Al4Ga3Ba in P4/mmm, neutral point defect Va_Ga (8-fold site), calculated in a cell of 32 atoms | hybrid DFT (HSE06) (remark: doubtful) | mean density of states in a window of roughly ±0.4 eV centred on EF 0.209 states/eV per atom